Calculated properties

Tl3AsSeS2 (Cm) by PBEsol -> average electron effective mass 0.25 mₑ
tetragonal Nb₄Ir₄Ga₂BiSb (I-4) by HSE06 (remark: doubtful) -> average electron effective mass 0.28 mₑ
tetragonal Fr₂NiF₄ (I4/mmm) by r2SCAN (remark: doubtful) -> average electron effective mass 6.57 mₑ
Ca2PtO4 (Pbam) by r²SCAN+rVV10 -> average electron effective mass 1.00 mₑ
monoclinic Ag₂CdP₂S₆ (C2/c) by r²SCAN+D4 -> average electron effective mass 0.28 mₑ
tetragonal LaAuO (P4/nmm) by r2SCAN (remark: doubtful) -> average electron effective mass 0.32 mₑ
monoclinic CrGaSe₃ (P2₁/m) by rVV10 -> average electron effective mass 0.50 mₑ
orthorhombic B₄P₃N (Imm2) by GFN1-xTB (tight binding) -> average electron effective mass 0.44 mₑ
rhombohedral ScAsO₃ (R3m) by LDA -> average electron effective mass 0.96 mₑ
tetragonal Na₂AgAsS₄ (I-4) by r²SCAN+rVV10 -> average electron effective mass 1.07 mₑ
PtBrCl2 (C2/c) by PBEsol -> average electron effective mass 0.55 mₑ
Ti2PdS6 (P-1) by optB88-vdW -> average electron effective mass 0.31 mₑ